{"compound": "rhombohedral hafnium zirconium niobium nitride Hf₂ZrNbN₃", "space_group": "R3m", "system": "(112̄0) surface, 7.9 Å thick film", "method": "PET-OMat-S (machine-learned potential)", "surface energy per unit area [J/m^2]": 1.9}
{"compound": "tetragonal Hf₃NbCN₂", "space_group": "I4mm", "system": "(100) surface, 9.0 Å thick film", "method": "r²SCAN+SOC", "remark": "doubtful: it includes the strain energy of another functional's geometry", "surface energy per unit area [J/m^2]": 1.7}